{"formula": "amorphous In-Ga-Zn oxide (In:Ga:Zn = 2:2:1)", "case": "O atom (bonded to 1 In, 1 Ga and 1 Zn at 1.83 to 2.07 Å), defect-free, quenched sample 7", "xc": "r2SCAN with semicore states", "remark": "such values missed their lab check; a learned potential made the glass", "¹⁷O quadrupolar coupling constant C_Q [MHz]": 4.32}
{"formula": "BP", "sg": "F-43m", "case": "Frank partial bounding an intrinsic stacking fault, 1/3⟨111⟩ partial dislocation, line along ⟨110⟩, fault in the (111) plane, core configuration of lowest energy found, periodic dipoles with 13 Å between cores", "xc": "r²SCAN", "remark": "not checked against measurements", "minimum B-P bond length at the B core [Å]": 1.86, "d_max(B–P) at the B core [Å]": 2.14, "d_min(B-B) at the B core [Å]": 1.73, "longest B–B bond length in the B dislocation core [Å]": 1.89}